## Ce2Al7 (Imma)
DFT (r2SCAN) results
net magnetization: 0.00 μB per atom

## La3ScAs4 (P-3m1)
r2SCAN+rVV10 results
net magnetization: 0.00 μB per atom

## Zn2Ni2O5 (C2/m)
r2SCAN+U results
net magnetization: 0.00 μB per atom

## InNbO3 (Pm-3m)
DFT (r2SCAN) results
net magnetization: 0.00 μB per atom

## CuGaMo₂O₈ (P2/c)
DFT (r2SCAN) results
net magnetization: 0.00 μB per atom

## Li2HgCdBi2 (P21/m)
r2SCAN+D4 results
net magnetization: 0.00 μB per atom

## beryllium monoxide (BeO) (I4₁md)
DFT (r2SCAN) results
net magnetization: 0.00 μB per atom

## Ra2PbMoO6 (C2/m)
hybrid DFT (HSE06) results
net magnetization: 0.00 μB per atom